First-principles data

According to PET-OMAD-S (machine-learned potential), Sc3Y2N5 [C2/m] (-1.5% [100] uniaxial strain) has a volume of 12.3 A^3/atom.